Simulation summary

Ta at the hcp Ru Σ7(0001) twist boundary, 0.75 at/nm² of solute by r2SCAN meta-GGA (remark: this method missed its lab check) => segregation energy from its most stable site in bulk Ru (negative if bound) (most stable site) -0.34 eV